Computed values

r2SCAN+rVV10 run on bare (001) surface of C54-TiSi2, C atom (bonded to 3 H and N; C-N 1.46 Å; one of 5 alike) of intact adsorbed SiH(NMe2)3, coverage 0.64 per nm² (remark: the thin slab distorts; the surface is metastable, as it has a lower form) finished: minimum C–H bond length = 1.09 angstrom, longest C–H bond length = 1.10 angstrom, vertical position with respect to the top non-H surface atom prior to adsorption = 3.7 angstrom
LAK on r2SCAN geometries run on Mn-substituted InGaZnO4 (R3m, 11.1% of the In sublattice, 1.4×10²¹ cm⁻³), crystal with Ga and Zn in separate layers, periodic array of neutral dopants, at the undoped r2SCAN lattice, no spin-orbit coupling (remark: not checked against measurements; other states lie between the host-like edges) finished: calculated shift in bandgap energy from the undoped to the doped crystal (host-like band edges) = 0.083 eV
LAK on r2SCAN geometries run on amorphous In-Ga-Zn-O (In:Ga:Zn = 2:1:3), Ga atom (bonded to 4 O; 3.78 Å from the defect) at interstitial H (charge +1; as a hydroxyl; nearest metals In at 2.7 Å, In at 2.8 Å, Zn at 2.8 Å, Zn at 2.8 Å and Ga at 3.1 Å) (remark: such values missed their lab check; a learned potential made the glass; includes a lasting rearrangement of the glass) finished: ⁷¹Ga C_Q = 19.1 MHz
harmonic transition-state theory on RPBE//rev-vdW-DF2 run on reaction MoCp(CO)2(NO)* → Mo(cyclo[CCHCHCHCH])(CO)2(NO)* + H* on Mo(321) precovered with 10.8 H per nm², 1.67 nm² cell (remark: an adsorbed state may be short-lived; may be too fast, as any rise to the separated fragments isn't counted) finished: log10 of the forward rate constant in s⁻¹ at 200 °C = -4.7, log10 of the forward rate constant in s⁻¹ at 300 °C = -1.7, log10 of the forward rate constant in s⁻¹ at 400 °C = 0.4
PBEsol at r2SCAN's lattice run on HfSiO4 (space group I41/amd, #141), pair made of yttrium at the hafnium position and phosphorus at the silicon position, charge 0, C2v symmetry finished: mean P–O distance (defect P to 4 O neighbours) = 1.547 angstrom
transition-state theory on rev-vdW-DF2//r2SCAN+rVV10 run on bare Si0.5Ge0.5(100), with buckled dimers (p(2×2)), etch step CHF3(g) → CHF2 (on 1 Ge) + F (on 1 Si) (CHF3 breaking its C-F bond), 1.22 nm² cell (remark: not checked against measurements; one random arrangement of the alloy) finished: log10 of the forward rate per vacant site (s⁻¹) from the gas at a reactant partial pressure of 1 Torr and 25 °C = -5.6, log10 of the forward rate per vacant site (s⁻¹) from the gas at a reactant partial pressure of 1 Torr and 250 °C = -2.4, log10 of the forward rate per vacant site (s⁻¹) from the gas at a reactant partial pressure of 1 Torr and 600 °C = -0.5, log10 of the rate constant in s⁻¹ for reaction from the adsorbed state at 25 °C = 1.6, log10 of the rate constant in s⁻¹ for reaction from the adsorbed state at 250 °C = 5.9
HSE06 run on rhombohedral LaAlO3 (space group R-3c), Mn on Al's site, net spin 4 μB at charge 0 and 5 μB at charge -1 (remark: such values missed their lab check) finished: Franck–Condon shift dFC in charge state 0, from the geometry of charge state -1 = 1.41 eV, Huang–Rhys S of the final charge state 0 after a vertical transition at the geometry of charge state -1 = 38, effective phonon frequency ħΩ for charge state 0 in the 0/-1 configuration coordinate diagram = 32 meV, Franck–Condon shift dFC in charge state -1, from the geometry of charge state 0 = 1.50 eV, Huang–Rhys S of the final charge state -1 after a vertical transition at the geometry of charge state 0 = 42, effective phonon frequency ħΩ for charge state -1 in the 0/-1 configuration coordinate diagram = 31 meV
r2SCAN run on InP (space group F-43m) doped with 3.1×10²⁰ cm⁻³ Sc occupying 1.56% of the In sublattice, periodic array of neutral dopants, at the undoped r2SCAN+rVV10 lattice, no spin-orbit coupling (remark: not checked against measurements) finished: rms electron–impurity matrix element times supercell volume at momentum transfer 0.93 Å⁻¹, 0.88 eV from the band edge = 110 eV Å³
HSE06-D3(BJ)//r2SCAN+rVV10 run on solid CuCl (space group F-43m), etch reaction CuCl(s) + 2 NMe3(g) → CuCl(NMe3)2(g) (remark: only r2SCAN+rVV10 has a lab check's verdict) finished: ΔE_overall per atom removed = 0.40 eV
one-shot HSE06 on r2SCAN+rVV10 orbitals and geometries run on polar o-phase (Pca21) HfO2 (101) film with 8 layers of metal ions and vacuum on both sides, polar axis c, 1×2 cell, with 3 × (F⁻ added on the positive face and O replaced by F on the negative face) per 73 Å² cell (remark: not checked against measurements; the bare film is only metastable) finished: ionisation energy minus that of the adsorbate-free film (taken from the bulk valence band edge, mean of both sides) = 1.01 eV
rev-vdW-DF2 run on surface reaction Co(CH2CHCH2)(CO)3_ad → Co(CH2CHCH)(CO)3_ad + H_ad on Si-terminated CoSi2(111) in the presence of 6.1 coadsorbed I per nm², 1.49 nm² cell (remark: the barrier may be far too high, as the path may not begin at the reactant's lowest pose; the layer rearranges into a higher form than its reference, and a lower one may exist; the search may have missed a lower arrangement of the layer) finished: C-H separation at the saddle point for the dissociating bond = 1.38 angstrom, transition-state imaginary-mode wavenumber with immobile slab atoms, sign dropped = 504 cm⁻¹, net charge on the adsorbate at the saddle point (Bader partitioning) = -0.90 e, E_ZPE(TS) − E_ZPE(IS) = -0.20 eV
r2SCAN+rVV10 run on amorphous InGaZnO4 with 6.9 OH/nm², band of the Zn-C stretch of CH2 bonded to C and Zn (mixed with the Ga-O stretch of O bonded to Ga, In and Zn; one mode per cell) at the reacting site before the step O-H* + O-ZnEt* → (O)2Zn* + C2H6 (earlier: ZnEt2 binds at O-H and loses Et as C2H6), 1.2 nm² cell (remark: one small patch, and a learned potential made the glass) finished: mean bond length ⟨r⟩ of the stretching bonds = 1.928 angstrom, Cartesian harmonic force constant k coupling the two atoms along their bond = 11.8 eV/Å², share of the assigned vibration in the band = 48 %
HSE06-D3//r2SCAN+rVV10 run on Ga(CH3)3* on clean GaP(110), coverage 0.80 per nm², reacted: split into GaC2H6 (on P) and CH3 (on Ga), 1 Ga-C bond opened (remark: the same calculation in r2SCAN+rVV10 missed its lab check; other products may be lower) finished: reactive adsorption energy relative to the gas-phase molecule (negative = exothermic) = -1.79 eV
LAK on r2SCAN geometries run on Ga2O3 (amorphous), Ga atom (bonded to 5 O; to 6 O without the defect; 3.03 Å from the defect) at interstitial H (charge -1; as a hydroxyl; nearest metals Ga at 2.4 Å, Ga at 2.5 Å, Ga at 2.6 Å, Ga at 2.6 Å and Ga at 2.9 Å) (remark: such values missed their lab check; a learned potential made the glass; metals trap two of the electrons; includes a lasting rearrangement of the glass) finished: ⁷¹Ga C_Q = 21.3 MHz
r2SCAN run on bixbyite Y2O3, pair made of a missing oxygen atom and fluorine at the oxygen position, in the lowest form on its migration path (remark: the pair may not be bound; a rival form or path lies close; an unsure charge correction; not checked against measurements) finished: relaxation volume of the defect with charge +3, electron chemical potential at the VBM = 5.2 Å^3, relaxation volume (charge state +3, electron reservoir at the CBM) = 18.2 Å^3
r2SCAN run on amorphous Ga-Zn oxide (Ga:Zn = 5:1), Ga atom (bonded to 4 O at 1.82 to 1.92 Å), defect-free, quenched sample 5 (remark: such values missed their lab check; a learned potential made the glass) finished: ⁷¹Ga C_Q = 19.1 MHz, quadrupole asymmetry parameter η = 0.59
r2SCAN ΔSCF on HSE06 geometries run on SiO2 on the polar faces of Al0.25Ga0.75N, N atom (bonded to 1 Al at 1.79 Å and 3 Ga at 1.88 to 2.24 Å; 2.2 Å from the defect's centre; 1.5 Å into the Al0.25Ga0.75N from the interface at the metal face (0001) of Al0.25Ga0.75N) at a Ga dangling bond (backed by three N) (charge -1; 0.2 Å into the Al0.25Ga0.75N from the interface at the metal face (0001) of Al0.25Ga0.75N) in a stack (remark: atoms' shifts narrowly missed their lab check; one small model of the interface) finished: EB(N 1s, with defect) − EB(N 1s, same atom without defect) = -1.23 eV
r2SCAN run on amorphous In2O3, In atom (bonded to 6 O; to 5 O without the defect; 3.61 Å from the defect) at interstitial H (charge +1; as a hydroxyl; nearest metals In at 2.6 Å, In at 2.7 Å, In at 2.8 Å, In at 2.9 Å and In at 2.9 Å) (remark: such values missed their lab check, which had only other elements; a learned potential made the glass) finished: ¹¹⁵In NQCC (C_Q) = 267 MHz, quadrupole asymmetry parameter η = 0.60
HSE06 run on zinc-blende ZnS (space group F-43m, #216), pair made of sodium at the zinc position and silver at the zinc position, in its lowest form at each charge (remark: the pair may not be bound; not checked against measurements) finished: relaxation volume of the defect with charge -2, electron chemical potential at the VBM = 20.3 Å^3, relaxation volume (charge state -2, electron reservoir at the CBM) = 0.0 Å^3, (dE_f/dε_∥)_min over orientations, (001) biaxial strain, tension positive, q = -2, EF = E_VBM = -85 meV/%, maximum dE_f/dε over defect orientations for biaxial tensile strain in the (001) plane, q = -2, EF at the VBM = -63 meV/%, lowest slope of formation energy vs. tensile strain among defect orientations, uniaxial stress along [110], charge -2, Fermi level at the valence band maximum = -44 meV/%, upper limit over orientations of the formation energy vs. tensile strain slope, uniaxial stress along [110], charge -2, Fermi energy at the valence band edge = -23 meV/%
binary-encounter-Bethe (BEB) theory on G0W0 levels//ωB97X-D3(BJ) run on gaseous Zn(OEt), name: ethoxozinc (remark: not checked against measurements) finished: total cross section for ionization by electron impact at 70 eV = 10.9 Å², total cross section for ionization by electron impact at 100 eV = 10.9 Å², total cross section for ionization by electron impact at 200 eV = 9.22 Å², total cross section for ionization by electron impact at 500 eV = 5.88 Å², total cross section for ionization by electron impact at 1000 eV = 3.73 Å²
PBEsol run on monoclinic (P21/c) HfO2 with Y on 6.25% of the cation sites and Ta on 6.25% of the cation sites, clamped to the polar phase's (001) plane at +2% biaxial strain, in its own lowest orientation, one quasi-random Hf28Y2Ta2O64 cell (remark: not checked against measurements) finished: energy difference from the polar Pca2_1 film, E − E_film(Pca2_1) = -85.1 meV per formula unit
r2SCAN ΔSCF on r2SCAN+rVV10 geometries run on chlorinated rutile TiO2(110), with 2.6 terminal Cl and 2.6 bridging Cl per nm², surface Ti atom (bonded to 5 O, and to O of the adsorbate; 2.6 Å below the adsorbate-free surface's top heavy atom) beside intact adsorbed MeOH, coverage 0.87 per nm² (remark: its lab check passed, but had no case like this; its calibration, in a metal, may not carry over; less sure, as electrons probably drifted into a level that the hole pulls down; less sure for a transition metal in a compound) finished: Ti 2p3/2 core-level binding energy (CLBE, from the surface's pre-adsorption vacuum level, aligned to one measured peak) = 464.46 eV
transition-state theory on rev-vdW-DF2//r2SCAN+rVV10 run on clean GaSb(110), reaction As(CH3)3(g) → As(CH3)2* + CH3* (dissociative adsorption; As(CH3)2 goes to the Sb atom and CH3 to the Ga atom) at two bonded surface atoms (bare Ga and bare Sb), 1.58 nm² cell (remark: r2SCAN+rVV10 missed its lab check on barriers; a lower path may exist; one fragment hasn't reached its own site) finished: log10 of the rate in s⁻¹ per unoccupied site for gas-phase reactant at 1 Torr crossing the barrier at 400 °C = -8.3, log10 of the rate in s⁻¹ per unoccupied site for gas-phase reactant at 1 Torr crossing the barrier at 550 °C = -6.5, log10 of the rate in s⁻¹ per unoccupied site for gas-phase reactant at 1 Torr crossing the barrier at 700 °C = -5.3, log10 of the rate constant in s⁻¹ from the adsorbed state at 400 °C = -2.2, log10 of the rate constant in s⁻¹ from the adsorbed state at 550 °C = 0.5, log10 of the rate constant in s⁻¹ from the adsorbed state at 700 °C = 2.4
RPBE//rev-vdW-DF2 run on the reaction SiBrCl3* → SiCl3* + Br* on Si-terminated ZrSi2(021) (axes c < a < b) (remark: DFT didn't follow the whole path; the reactant is unbound in this method, so this means little) finished: energy barrier for the surface reaction from the adsorbed initial state = 0.62 eV
HSE06 ΔSCF on r2SCAN+rVV10 geometries run on bare monoclinic ZrO2(-111), N atom (bonded to 2 C and Si) of intact adsorbed SiH(NMe2)3, coverage 0.75 per nm² (remark: not checked against measurements) finished: N 1s core-electron binding energy shift (ΔCEBE) from N attached to 2 C and one Si in gaseous (Me2N)3SiH = -0.71 eV
HISS run on wurtzite AlN (space group P63mc), Al on N's site, net spin 0 μB at charge +4 and 1 μB at charge +3 (remark: the same atoms are lower as another defect; one charge is never the lowest (negative U); an unsure charge correction; this method missed its lab check) finished: (+3/+4) level relative to the valence band maximum = 3.08 eV, (+3/+4) level's depth below the conduction band minimum = 3.54 eV
r2SCAN run on Nb2N (space group P-31m, #162), gallium at the niobium position (remark: not checked against measurements) finished: solution energy of Ga relative to bulk Ga and bulk Nb = 2.30 eV
r2SCAN ΔSCF on r2SCAN+rVV10 geometries run on α-cristobalite SiO2(101) with 4.9 single silanols per nm², O atom (in Cl2HOV; bonded to H and V; accepting an H bond from O) of the adsorbed product of the step O-VCl3* + H2O + H2O → O-VCl2(OH)* + HCl + H2O (earlier: VCl4 binds at O-H and loses Cl as HCl), coverage 0.61 per nm² (remark: not checked against measurements; the product may have lower forms) finished: O 1s CLS relative to O coordinated to 2 H in an isolated H2O molecule = -1.99 eV, ΔBE_initial(O 1s) vs. O bonded to 2 H in H2O(g) = 1.13 eV, final-state term of ΔBE(O 1s) vs. gas-phase H2O (reference O bonded to 2 H) = -3.12 eV
HSE06 on r2SCAN geometries run on SiC (space group F-43m, #216), V_Si at the C core of the Lomer edge dislocation, Burgers vector 1/2⟨110⟩, line along ⟨110⟩, glide plane (001), core structure: 5/7 ring, one defect per 12.3 Å of line (remark: the same calculation in r2SCAN missed its lab check in Si; the crystal between the cell's cores is strongly sheared; a neighbour fills the vacancy at the core or in the bulk) finished: Eb to the dislocation (Eb > 0 attractive), EF − E_VBM = 0.34 eV = 1.83 eV, Eb to the dislocation (Eb > 0 attractive), EF − E_VBM = 2.18 eV = 3.63 eV
rev-vdW-DF2 run on substitutional Zr at the Pt site 4.0 Å below the Si-terminated PtSi(011) surface, axes b < a < c (remark: this method missed its lab check on pure metals) finished: E_f(Zr_Pt) with respect to solid Zr and Pt = 0.54 eV
HSE06 on r2SCAN+rVV10 geometries run on polar orthorhombic (Pca21) HfO2 with Y on 6.25% of the cation sites and compensating vacancies on 1.56% of the O sites, (001) film at +2% biaxial strain, one quasi-random Hf30Y2O63 cell, uniform polarization reversal with oxygen crossing the cation planes, through Pbcm (remark: not checked against measurements) finished: ΔEsw (switching barrier) = 202.3 meV per formula unit
RPBE//r2SCAN+rVV10 run on fluorinated α-Al2O3(0001), θ(F) = 10.2 nm⁻², reaction Al* + 3 F* + 3 CH3COOH(g) → Al vacancy + Al(CH3COO)3(g) + 3 HF(g) at a top Al atom (originally bonded to 3 F and 3 O), in a rebuilt form of the surface, 1.37 nm² cell (remark: r2SCAN+rVV10 missed its lab check on which materials etch; the surface has many rebuilt forms, and lower ones may exist) finished: ΔE_overall per atom removed = 2.95 eV